Calculated properties

compound, space group, case, method, result
HfS₈W₂Zr, C2/m, -, PET-OMAD-S (machine-learned potential), volume 19.0 A^3/atom
Al₆TaTi, Cmmm, -3% biaxial strain in the (001) plane, LAK, "near-Fermi-level density of states (DOS, window half-width ≈ 0.2 eV) 0.267 states/eV per atom"